When Sb2Sr2CaZn2O8 (I4/mmm, no. 139) is calculated with PBE+D3(BJ), the formation energy is -1.80 eV atom⁻¹.